Simulation summary

According to r2SCAN+rVV10, InCu3Te4 [I-42m, No. 121] has a shear modulus of 13 GPa and a Young's modulus of 37 GPa.
According to r2SCAN+rVV10, Ca3Mg7Pd4 [C2/m] has a shear modulus of 22 GPa and a Young's modulus of 58 GPa.